First-principles data

crystal, space group, functional, result
Ba₂Se₃, C2/m, the RPA on formation and cohesion (on r2SCAN's orbitals), cohesive energy by the RPA 3.99 eV per atom; formation energy by the RPA -1.85 eV per atom
Fe₆Al₅Ge, P2/m, r2SCAN+DMFT at 600 K with a fixed double counting, "magnetic ions' share of the states at the poorer edge of the gap by DMFT, taken as 0 if there is no gap or a wide band sets it 0.00 %"